Task: estimate the hybrid DFT (HSE06) result for FrHS3 (space group P21).
Answer: calculated E_g (direct) 3.01 eV, calculated E_g^SOC 2.80 eV and calculated minimum direct band gap with spin-orbit coupling 3.00 eV

Q: What does DFT (r2SCAN) give for monoclinic rubidium sodium yttrium fluoride (RbNaYF5) (space group C2/c, #15)?
A: The calculated E_g (direct) is 7.10 eV.

Task: estimate the r2SCAN+rVV10 result for C14H15NO2 (space group P-1).
Answer: calculated E_g (direct) 3.06 eV

Task: estimate the hybrid DFT (HSE06) result for C14H10N2NiO4S4 (space group P-1).
Answer: calculated E_g (direct) 1.85 eV and calculated E_g^SOC 1.83 eV